crystal; case; method; remark; nuclear quadrupole coupling constant C_Q of ¹⁷O [MHz]; η (EFG)
a-InGaZnO4 (cooling rate 270 K/ps); "O atom (bonded to 2 In and 1 Zn; to 2 In and 2 Zn without the defect; 3.18 Å from the defect) at an O vacancy (charge +2; the missing O was bonded to 2 In and 1 Zn; nearest metals Zn at 2.0 Å, In at 2.0 Å, In at 2.6 Å, Ga at 3.1 Å and Ga at 3.2 Å)"; DFT-r2SCAN; "such values missed their lab check; a learned potential made the glass"; 5.77; 0.38